First-principles data

Calculations on a neutral phosphorus vacancy defect in Mg4P2Se (P4/mmm) (periodic cell with 28 atoms) with PBE+D3(BJ) yield a mean density of states in a window of roughly ±0.4 eV centred on EF of 0.230 states/eV per atom.
With PBEsol, we obtain for a neutral nitrogen vacancy defect in wurtzite aluminum nitride (N-rich limit, 48-atom supercell) a formation enthalpy of 6.08 eV.
With PET-OMat-S (machine-learned potential), we obtain for CsKTaCl6 (I-4m2) a volume of 31.3 Å³/atom.
With r2SCAN, we obtain for the (110) face of RuFe2Ni (P4/mmm) (4.2 Å thick film) (remark: doubtful: the cells may differ in a second way, such as a distortion that only some of them made, so their differences needn't come from the stated change) a magnetization M of 2.01 μB per atom.